First-principles data

DFT-LDA run on hexagonal PtSTe (#187), on the lattice of TaSTe finished: DOS near EF (about ±0.2 eV) = 0.626 states/eV per atom